Computed values

At the r2SCAN+U level, NaAgPuI<sub>6</sub> in P312, #149 shows a d<sub>NN</sub>(Pu–I) of 3.02 Å, a d<sub>NN</sub>(Ag–I) of 3.06 Å and a d<sub>NN</sub>(Na–I) of 3.22 Å.
According to DFT (r2SCAN), Er<sub>6</sub>Cu<sub>16</sub>Al<sub>7</sub> in Fm-3m, #225 has a d<sub>NN</sub>(Cu–Al) of 2.49 Å and a d<sub>NN</sub>(Er–Cu) of 2.91 Å.
At the DFT (r2SCAN) level, Sr<sub>2</sub>Pt<sub>4</sub>SnAs<sub>3</sub> in P-4m2, #115 shows a d<sub>NN</sub>(Pt–As) of 2.48 Å, a d<sub>NN</sub>(Pt–Sn) of 2.65 Å and a d<sub>NN</sub>(Sr–Pt) of 3.34 Å.
According to DFT (r2SCAN), ScHf<sub>2</sub>Sn in Cmcm, #63 has a d<sub>NN</sub>(Sc–Sn) of 2.98 Å and a Hf–Hf nearest-neighbor distance of 3.03 Å.
According to DFT (r2SCAN), Ce<sub>2</sub>Rh<sub>2</sub>Ga in P-1, #2 has a d<sub>NN</sub>(Rh–Ga) of 2.54 Å and a d<sub>NN</sub>(Ce–Rh) of 2.62 Å.
According to DFT (r2SCAN), Ag<sub>3</sub>RuO<sub>4</sub> in P-1, #2 has a d<sub>NN</sub>(Ru–O) of 1.84 Å and a d<sub>NN</sub>(Ag–O) of 2.08 Å.
At the DFT (r2SCAN) level, Sr2Pt4AuAs3 in P-4m2 shows a d<sub>NN</sub>(Pt–As) of 2.41 Å, a d<sub>NN</sub>(Pt–Au) of 2.64 Å and a d<sub>NN</sub>(Sr–Au) of 3.33 Å.
According to r2SCAN+rVV10, C<sub>5</sub>H<sub>3</sub>CuIN<sub>3</sub>S in P2<sub>1</sub>/c, #14 has a d<sub>NN</sub>(C–H) of 1.08 Å, a d<sub>NN</sub>(C–N) of 1.17 Å, a d<sub>NN</sub>(C–S) of 1.64 Å, a d<sub>NN</sub>(Cu–N) of 1.88 Å and a d<sub>NN</sub>(C–I) of 2.10 Å.
According to DFT (r2SCAN), MgIr<sub>2</sub>Sn in Fm-3m, #225 has a d<sub>NN</sub>(Ir–Sn) of 2.73 Å and a d<sub>NN</sub>(Mg–Ir) of 2.73 Å.
According to DFT (r2SCAN), Sr2Ag4Ga3Al in P-4m2 has a d<sub>NN</sub>(Ag–Ga) of 2.63 Å, a d<sub>NN</sub>(Ag–Al) of 2.66 Å and a d<sub>NN</sub>(Sr–Ag) of 3.42 Å.
According to r2SCAN+rVV10, Zn<sub>2</sub>PtBr<sub>8</sub> in C2/m, #12 has a d<sub>NN</sub>(Zn–Br) of 2.32 Å and a d<sub>NN</sub>(Pt–Br) of 2.49 Å.
At the r2SCAN+rVV10 level, C<sub>6</sub>H<sub>12</sub>CoN<sub>8</sub>O<sub>8</sub> in P-1, #2 shows a d<sub>NN</sub>(O–H) of 0.97 Å, a d<sub>NN</sub>(C–H) of 1.08 Å, a d<sub>NN</sub>(C–N) of 1.16 Å, a d<sub>NN</sub>(O–N) of 1.23 Å and a d<sub>NN</sub>(Co–O) of 2.03 Å.